Calculated properties

1. parkerite-type Ni3Bi2Se2: DFT (r2SCAN) number of electrons in occupied 3d states per Ni atom 8.9, occupied Ni 3d band center relative to the Fermi level -2.10 eV, number of electrons in occupied 6s states per Bi atom 1.9, occupied Bi 6s band center relative to the Fermi level -11.36 eV, number of electrons in occupied 6p states per Bi atom 3.1, occupied Bi 6p band center relative to the Fermi level -3.65 eV
2. SrMnFeC2 in #119: DFT (r2SCAN) number of electrons in occupied 3d states per Mn atom 5.7, occupied Mn 3d band center relative to the Fermi level -3.20 eV, number of electrons in occupied 3d states per Fe atom 6.8, occupied Fe 3d band center relative to the Fermi level -2.66 eV, number of electrons in occupied 2p states per C atom 3.6, occupied C 2p band center relative to the Fermi level -4.26 eV
3. Sc6GeSe2S3 in #12: DFT (r2SCAN) number of electrons in occupied 3d states per Sc atom 1.9, occupied Sc 3d band center relative to the Fermi level -3.32 eV, number of electrons in occupied 4s states per Ge atom 1.4, occupied Ge 4s band center relative to the Fermi level -9.04 eV, number of electrons in occupied 4p states per Ge atom 3.4, occupied Ge 4p band center relative to the Fermi level -2.36 eV
4. ZrNb3B4 in #25: DFT (r2SCAN) number of electrons in occupied 4d states per Zr atom 3.0, occupied Zr 4d band center relative to the Fermi level -2.27 eV, number of electrons in occupied 4d states per Nb atom 4.1, occupied Nb 4d band center relative to the Fermi level -2.56 eV, number of electrons in occupied 2p states per B atom 2.5, occupied B 2p band center relative to the Fermi level -3.74 eV
5. Rb3Ac3PuO8 in #166: r2SCAN+U number of electrons in occupied 4p states per Rb atom 5.9, centroid of the occupied Rb 4p PDOS (E_VBM = 0) -11.05 eV, number of electrons in occupied 6d states per Ac atom 1.1, centroid of the occupied Ac 6d PDOS (E_VBM = 0) -2.56 eV, number of electrons in occupied 5f states per Ac atom 0.4, centroid of the occupied Ac 5f PDOS (E_VBM = 0) -1.99 eV
6. MnPd2Cu in Fm-3m: DFT (r2SCAN) number of electrons in occupied 3d states per Mn atom 5.4, occupied Mn 3d band center relative to the Fermi level -3.09 eV, number of electrons in occupied 4d states per Pd atom 9.5, occupied Pd 4d band center relative to the Fermi level -3.14 eV, number of electrons in occupied 3d states per Cu atom 9.8, occupied Cu 3d band center relative to the Fermi level -2.24 eV
7. CeGa2 in P6/mmm: DFT (r2SCAN) number of electrons in occupied 5d states per Ce atom 2.1, occupied Ce 5d band center relative to the Fermi level -1.74 eV, number of electrons in occupied 4f states per Ce atom 1.1, occupied Ce 4f band center relative to the Fermi level -0.20 eV, number of electrons in occupied 4s states per Ga atom 1.0, occupied Ga 4s band center relative to the Fermi level -6.74 eV
8. Sr2Pt2In in #15: DFT (r2SCAN) number of electrons in occupied 5d states per Pt atom 9.3, occupied Pt 5d band center relative to the Fermi level -3.03 eV, number of electrons in occupied 5s states per In atom 1.5, occupied In 5s band center relative to the Fermi level -5.64 eV, number of electrons in occupied 5p states per In atom 2.6, occupied In 5p band center relative to the Fermi level -2.41 eV
9. KBa2Nb3O10 in #123: DFT (r2SCAN) number of electrons in occupied 3p states per K atom 6.0, centroid of the occupied K 3p PDOS (E_VBM = 0) -12.30 eV, number of electrons in occupied 5p states per Ba atom 5.9, centroid of the occupied Ba 5p PDOS (E_VBM = 0) -10.14 eV, number of electrons in occupied 4d states per Nb atom 2.6, centroid of the occupied Nb 4d PDOS (E_VBM = 0) -3.44 eV
10. HfPd2Au4 in C2/m: DFT (r2SCAN) number of electrons in occupied 5d states per Hf atom 2.9, occupied Hf 5d band center relative to the Fermi level -3.28 eV, number of electrons in occupied 4d states per Pd atom 9.4, occupied Pd 4d band center relative to the Fermi level -2.70 eV, number of electrons in occupied 5d states per Au atom 9.7, occupied Au 5d band center relative to the Fermi level -4.61 eV
11. La4RuZn in #15: DFT (r2SCAN) number of electrons in occupied 3d states per Zn atom 9.9, occupied Zn 3d band center relative to the Fermi level -7.16 eV
12. Mg4RhPt3 in #139: DFT (r2SCAN) number of electrons in occupied 4d states per Rh atom 8.9, occupied Rh 4d band center relative to the Fermi level -2.05 eV, number of electrons in occupied 5d states per Pt atom 9.4, occupied Pt 5d band center relative to the Fermi level -3.39 eV
13. Mg4MnSe5 in #8: r2SCAN+rVV10 number of electrons in occupied 3d states per Mn atom 5.3, centroid of the occupied Mn 3d PDOS (E_VBM = 0) -2.13 eV, number of electrons in occupied 4p states per Se atom 5.4, centroid of the occupied Se 4p PDOS (E_VBM = 0) -1.89 eV
14. V2MnB2 in #127: DFT (r2SCAN) number of electrons in occupied 3d states per V atom 3.9, occupied V 3d band center relative to the Fermi level -2.96 eV, number of electrons in occupied 3d states per Mn atom 5.8, occupied Mn 3d band center relative to the Fermi level -2.54 eV, number of electrons in occupied 2p states per B atom 2.7, occupied B 2p band center relative to the Fermi level -4.37 eV
15. Sr2Rh3Bi4 in Fmmm: r2SCAN+rVV10 number of electrons in occupied 4d states per Rh atom 8.5, occupied Rh 4d band center relative to the Fermi level -2.38 eV, number of electrons in occupied 6s states per Bi atom 1.8, occupied Bi 6s band center relative to the Fermi level -11.29 eV, number of electrons in occupied 6p states per Bi atom 3.5, occupied Bi 6p band center relative to the Fermi level -3.12 eV
16. Sc3ZrN4 in #65: DFT (r2SCAN) number of electrons in occupied 3d states per Sc atom 1.5, occupied Sc 3d band center relative to the Fermi level -3.98 eV, number of electrons in occupied 4d states per Zr atom 2.2, occupied Zr 4d band center relative to the Fermi level -4.47 eV, number of electrons in occupied 2p states per N atom 4.2, occupied N 2p band center relative to the Fermi level -4.25 eV
17. Tl2Ti2O7 in #12: DFT (r2SCAN) number of electrons in occupied 6s states per Tl atom 0.7, centroid of the occupied Tl 6s PDOS (E_VBM = 0) -5.26 eV, number of electrons in occupied 6p states per Tl atom 0.7, centroid of the occupied Tl 6p PDOS (E_VBM = 0) -2.93 eV, number of electrons in occupied 3d states per Ti atom 2.0, centroid of the occupied Ti 3d PDOS (E_VBM = 0) -2.61 eV
18. ordered Zn2Ga0.5Al0.5 in #47: DFT (r2SCAN) number of electrons in occupied 3p states per Al atom 3.1, occupied Al 3p band center relative to the Fermi level -4.35 eV
19. Ba2Nb2O7 in C2/m: DFT (r2SCAN) number of electrons in occupied 5p states per Ba atom 6.0, centroid of the occupied Ba 5p PDOS (E_VBM = 0) -9.70 eV, number of electrons in occupied 4d states per Nb atom 2.7, centroid of the occupied Nb 4d PDOS (E_VBM = 0) -2.50 eV, number of electrons in occupied 2p states per O atom 5.0, centroid of the occupied O 2p PDOS (E_VBM = 0) -1.38 eV
20. WNi3Rh in #11: DFT (r2SCAN) number of electrons in occupied 5d states per W atom 5.0, occupied W 5d band center relative to the Fermi level -3.56 eV, number of electrons in occupied 3d states per Ni atom 8.8, occupied Ni 3d band center relative to the Fermi level -2.22 eV, number of electrons in occupied 4d states per Rh atom 8.3, occupied Rh 4d band center relative to the Fermi level -3.31 eV
21. KAm2NbO6 in #12: DFT (r2SCAN) number of electrons in occupied 4d states per Nb atom 2.6, centroid of the occupied Nb 4d PDOS (E_VBM = 0) -5.50 eV, number of electrons in occupied 2p states per O atom 4.8, centroid of the occupied O 2p PDOS (E_VBM = 0) -4.07 eV
22. V3Cu2 in #139: DFT (r2SCAN) number of electrons in occupied 3d states per V atom 4.0, occupied V 3d band center relative to the Fermi level -1.79 eV, number of electrons in occupied 3d states per Cu atom 9.7, occupied Cu 3d band center relative to the Fermi level -3.49 eV
23. Ba2SbAs2 in #127: r2SCAN+rVV10 number of electrons in occupied 5p states per Ba atom 6.0, occupied Ba 5p band center relative to the Fermi level -13.82 eV, number of electrons in occupied 5s states per Sb atom 1.8, occupied Sb 5s band center relative to the Fermi level -8.94 eV, number of electrons in occupied 5p states per Sb atom 3.8, occupied Sb 5p band center relative to the Fermi level -2.20 eV
24. ScMnCu4Zn2 in P4/mmm: DFT (r2SCAN) number of electrons in occupied 3d states per Zn atom 10, occupied Zn 3d band center relative to the Fermi level -7.39 eV
25. BaPt4Ga2 in P42/mnm: DFT (r2SCAN) number of electrons in occupied 4p states per Ga atom 2.2, occupied Ga 4p band center relative to the Fermi level -3.79 eV
26. HfTiBiAs in #187: DFT (r2SCAN) number of electrons in occupied 5d states per Hf atom 3.2, occupied Hf 5d band center relative to the Fermi level -2.84 eV, number of electrons in occupied 3d states per Ti atom 3.0, occupied Ti 3d band center relative to the Fermi level -1.96 eV, number of electrons in occupied 6s states per Bi atom 1.6, occupied Bi 6s band center relative to the Fermi level -11.31 eV
27. Bi2CrO6 in #136: DFT (r2SCAN) number of electrons in occupied 6s states per Bi atom 1.3, occupied Bi 6s band center relative to the Fermi level -9.61 eV, number of electrons in occupied 6p states per Bi atom 1.1, occupied Bi 6p band center relative to the Fermi level -5.44 eV, number of electrons in occupied 3d states per Cr atom 4.0, occupied Cr 3d band center relative to the Fermi level -2.59 eV
28. CsAgThTe3 in #63: r2SCAN+rVV10 number of electrons in occupied 5p states per Cs atom 6.0, centroid of the occupied Cs 5p PDOS (E_VBM = 0) -8.34 eV, number of electrons in occupied 4d states per Ag atom 9.9, centroid of the occupied Ag 4d PDOS (E_VBM = 0) -3.91 eV, number of electrons in occupied 6d states per Th atom 2.4, number of electrons in occupied 5f states per Th atom 0.6
29. ZnGaF6 in R-3: DFT (r2SCAN) number of electrons in occupied 2p states per F atom 5.6, centroid of the occupied F 2p PDOS (E_VBM = 0) -1.87 eV
30. Sc3Zr3FeSb2 in #189: DFT (r2SCAN) number of electrons in occupied 5s states per Sb atom 1.5, occupied Sb 5s band center relative to the Fermi level -10.19 eV, number of electrons in occupied 5p states per Sb atom 3.8, occupied Sb 5p band center relative to the Fermi level -3.54 eV
31. Fr4O5At in #79: r2SCAN+rVV10 number of electrons in occupied 2p states per O atom 5.1, centroid of the occupied O 2p PDOS (E_VBM = 0) -1.76 eV, number of electrons in occupied 6p states per At atom 1.9, centroid of the occupied At 6p PDOS (E_VBM = 0) -4.90 eV
32. KBiCrCl6 in #15: r2SCAN+U+rVV10 number of electrons in occupied 3p states per K atom 6.0, centroid of the occupied K 3p PDOS (E_VBM = 0) -13.32 eV, number of electrons in occupied 6s states per Bi atom 2.0, centroid of the occupied Bi 6s PDOS (E_VBM = 0) -10.54 eV, number of electrons in occupied 6p states per Bi atom 1.8, number of electrons in occupied 3d states per Cr atom 4.6